Formula, Space group, Method, Formation energy [eV/atom]
LaScRh, P4/nmm, r²SCAN, -0.7
Sr2La3Co4FeO15, R3m, r²SCAN+U, -2.4